Calculated properties

tetragonal SSb4Sc5(100) slab (space group I4/mmm), 8.1 Å thick film; r²SCAN+D3(BJ)-ATM+SOC; DOS within ~0.2 eV of E_F: 0.416 states/eV per atom
wurtzite-derived beryllium silicon nitride, niobium atom occupying a silicon lattice site, substitution level 1/8; optB88-vdW; net magnetic moment of the simulation cell (spin only): 1 μB; maximum local spin moment: 0.738 μB
HfTe5 (space group Cm); r²SCAN+D3(BJ); heat of formation: -0.5 eV per atom
rhombohedral ordered LaTe0.75S0.25(11-20) slab (space group R-3m), 6.5 Å thick film; r2SCAN; surface energy γ: 0.8 J m⁻²
AgFeO2, (001) film, about 10 Å thick (on the ordered crystal's own axes), with Cu for the outermost Ag; HSE06 (remark: doubtful); workfunction: 5.0 eV
Sb2Te3 (diantimony tritelluride), freestanding sheet; LDA; calculated width of the largest electronic gap close to E_F: 0.673 eV; calculated highest occupied to lowest unoccupied eigenvalue gap: 0.673 eV
monoclinic ordered ScZrFeSi0.5Ge1.5 (space group Cm); HSE06; heat of formation: -0.5 eV per atom
cubic Ce3In4LaPt16 (space group P-43m); r²SCAN+rVV10; DOS within ~0.4 eV of E_F: 1.070 states/eV per atom; E_mix (ref. CePt4In and LaPt4In, both F-43m): 2.319 meV per atom
hexagonal MoN2V (space group P-6m2); HSE12s; calculated bandgap energy: 0.0 eV
monoclinic AuI (aurous iodide) (space group C2/m), neutral gold monovacancy (site 2 of 2), periodic cell with 32 atoms; HSE06+D3(BJ); calculated width of the largest electronic gap close to E_F: 1.945 eV; calculated highest occupied to lowest unoccupied eigenvalue gap: 0.000 eV
orthorhombic Mo8NbW3(010) slab (space group Cmmm), 14.1 Å thick film; PBEsol; DOS within ~0.2 eV of E_F: 0.732 states/eV per atom
MgCN2 (magnesium carbodiimide), slab cut parallel to the (11-20) plane, thickness ≈ 8 Å; PBEsol; conduction band minimum below the vacuum level: 1.8 eV
monoclinic N2Sc4Se3(010) slab (space group C2/m), 3.7 Å thick film; HSE06; mean nearest-neighbour (NN) spacing: 2.176 Å; film thickness t from the outermost nuclear positions: 3.443 Å; separation of the closest pair of atoms: 1.965 Å
orthorhombic Mo3ReS6Se2 (space group Pmm2); r²SCAN+D3(BJ); unit-cell parameter a: 3.214 Å; unit-cell edge length b: 12.45 Å; unit-cell parameter c: 5.563 Å
rhombohedral Rh3SiY2 (space group R-3m), neutral yttrium monovacancy, periodic cell with 24 atoms; HISS; DOS within ~0.4 eV of E_F: 0.363 states/eV per atom
rhombohedral Ba3WO6 (tribarium tungstate) (space group R-3); evGW0@r²SCAN; calculated bandgap energy: 4.8 eV
monoclinic As5Ga5InSb (space group Pm), neutral gallium monovacancy (site 5 of 5), 24-atom supercell, elemental reference states; vdW-DF3-opt1 (remark: doubtful: it includes the strain energy of another functional's geometry); defect formation enthalpy ΔH_f: 1.9 eV
TiIrZnGa (space group F-43m), (110) surface, 8.6 Å film; r2SCAN; mean nearest-neighbour (NN) spacing: 2.540 Å; film thickness t from the outermost nuclear positions: 7.734 Å; separation of the closest pair of atoms: 2.462 Å
monoclinic AlBaLaS4 (space group P2_1/m); HISS; calculated width of the largest electronic gap close to E_F: 3.046 eV; calculated highest occupied to lowest unoccupied eigenvalue gap: 3.046 eV
hexagonal Sc3Sn2Zn4 (space group P-62m); HSE06; volume: 19 Å³/atom
CaMgY2 (space group P4mm), Zr substituting for Ca, 1 in 8; PBEsol; DOS within ~0.4 eV of E_F: 1.272 states/eV per atom
rhombohedral AgBr3(11-20) slab (space group R-3m), 12.5 Å thick film; HSEsol (remark: doubtful: it includes the strain energy of another functional's geometry); surface energy γ: 0.1 J m⁻²
cubic AlIrMgRh(110) slab (space group F-43m), 4.3 Å thick film; PBEsol; workfunction: 4.5 eV
In3Ga4P7 (space group R3m); r2SCAN; unit-cell parameter a: 3.990 Å; unit-cell parameter c: 68.78 Å
Zr2CoAl8 (space group P4/mmm), neutral Zr interstitial, 33-atom cell, from the pure elements; HSE06 (remark: doubtful: it includes the strain energy of another functional's geometry); defect formation enthalpy ΔH_f: 1.8 eV
CuB2C8N8, sheet; PBEsol; conduction band minimum below the vacuum level: 7.8 eV
rock-salt ytterbium(III) phosphide, neutral native phosphorus interstitial, periodic cell with 32 atoms; HSE12s; DOS within ~0.4 eV of E_F: 0.812 states/eV per atom
hexagonal CaSiZn (space group P6_3/mmc), neutral zinc monovacancy, periodic cell with 54 atoms; r2SCAN; DOS within ~0.4 eV of E_F: 0.163 states/eV per atom
rhombohedral Ba2LaO6Ta (space group R-3); N12; calculated width of the largest electronic gap close to E_F: 3.786 eV; calculated highest occupied to lowest unoccupied eigenvalue gap: 3.786 eV
Sn3Ge3Si2 (space group Pm), Tl substituting for Sn (next to 2 Ge, 1 Si and 1 Sn), 1 in 12; SG4; DOS within ~0.4 eV of E_F: 0.150 states/eV per atom
cubic Ag (metallic silver) (space group Fm-3m), germanium substitutional, substitution level 1/27; SCAN+rVV10 (remark: doubtful); DOS within ~0.4 eV of E_F: 0.266 states/eV per atom
tetragonal MgSO4 (anhydrous magnesium sulfate) (space group I-4), vanadium atom occupying a sulfur lattice site, substitution level 1/4; PBEsol; net magnetic moment of the simulation cell (spin only): 1 μB; maximum local spin moment: 0.204 μB